{"formula": "Ba2CaMgPt4Ga4", "sg": "C2/m", "xc": "PBEsol", "avg. distance from Ca to its 12 NNs [Å]": 2.957, "avg. distance from Mg to its 12 NNs [Å]": 2.897}